Calculated properties

MnV2S4 (No. 12) by r2SCAN+rVV10 → net spin moment 0.14 μ_B/atom
InAlSb2 (No. 115) by r2SCAN+rVV10 → net spin moment 0.00 μ_B/atom
LiCo2Rh (F-43m) by DFT-r2SCAN → net spin moment 1.14 μ_B/atom
Mg3Mo2O6 (No. 12) by r2SCAN+U → net spin moment 0.00 μ_B/atom
NiIn2Sb3 (No. 143) by r2SCAN+rVV10 → net spin moment 0.00 μ_B/atom
Ge2N (No. 164) by DFT-r2SCAN → net spin moment 0.00 μ_B/atom
LiYTeSe (No. 160) by r2SCAN+rVV10 → net spin moment 0.00 μ_B/atom
Nb5Co4Ge (No. 160) by DFT-r2SCAN → net spin moment 0.50 μ_B/atom
CuMoO4 (I41md) by r2SCAN+U → net spin moment 0.00 μ_B/atom
Pd2SnRuTe6 (P21/c) by r2SCAN+rVV10 → net spin moment 0.00 μ_B/atom
Sc2NbO5 (No. 12) by DFT-r2SCAN → net spin moment 0.00 μ_B/atom
CoPd2Au2 (No. 139) by DFT-r2SCAN (remark: the magnetic order is undecided) → net spin moment 0.00 μ_B/atom
Al2B5 (No. 164) by DFT-r2SCAN → net spin moment 0.00 μ_B/atom
U4Co3Ni (R3m) by DFT-r2SCAN → net spin moment 0.62 μ_B/atom
Pb2ZrO5 (No. 139) by r2SCAN+rVV10 → net spin moment 0.00 μ_B/atom
NaIO3 (No. 161) by DFT-r2SCAN → net spin moment 0.00 μ_B/atom
Ti8VCr3Sn4 (P-43m) by DFT-r2SCAN → net spin moment 0.06 μ_B/atom
InAlTe3 (No. 9) by DFT-r2SCAN → net spin moment 0.00 μ_B/atom
CaHgPoTe (No. 47) by r2SCAN+rVV10 → net spin moment 0.00 μ_B/atom
Sr2Al2HfO7 (No. 113) by DFT-r2SCAN → net spin moment 0.00 μ_B/atom
Zr2WN4 (No. 176) by DFT-r2SCAN → net spin moment 0.00 μ_B/atom
Mn2PbAs (P-3m1) by DFT-r2SCAN → net spin moment 0.00 μ_B/atom
MgZnAlNbO6 (No. 146) by DFT-PBEsol → net spin moment 0.00 μ_B/atom
HfV2Co (No. 166) by DFT-r2SCAN (remark: the magnetic order is undecided) → net spin moment 0.16 μ_B/atom
CdMnGeO4 (P4122) by r2SCAN+U+rVV10 → net spin moment 0.00 μ_B/atom
ScPdB (No. 63) by DFT-r2SCAN → net spin moment 0.00 μ_B/atom
Mn3FeIr2 (No. 74) by DFT-r2SCAN → net spin moment 0.00 μ_B/atom
TlFeTe2 (P21/c) by DFT-HSE06 → net spin moment 0.00 μ_B/atom
RhPdCu2 (No. 225) by DFT-r2SCAN → net spin moment 0.32 μ_B/atom
CoHfSnO6 (No. 19) by r2SCAN+U+rVV10 → net spin moment 0.00 μ_B/atom
BeSi2O5 (No. 12) by r2SCAN+rVV10 → net spin moment 0.00 μ_B/atom
Rh3SbTe5 (No. 62) by r2SCAN+rVV10 → net spin moment 0.00 μ_B/atom